Compound; Space group; System; Method; Work function [eV]
CoAgAl; P3m1; (11-20) surface, 5.6 Å film; PBE; 4.16
(0 0 1) TaNiB2 surface; Pnma; 12.2 Å thin film; PBEsol; 4.94